Computed values

According to HSE, a (111) film of Cs2MnBr6 (about 12 Å thick (on the ordered crystal's own axes), with K for the outermost Cs) has a valence band maximum below the vacuum level of 7.00 eV. At the GGA-PBEsol level, an Al3 Ga1 N2 P2(010) slab in Cm, No. 8 (slab thickness = 3.5 Å) shows a valence band maximum below the vacuum level of 5.66 eV.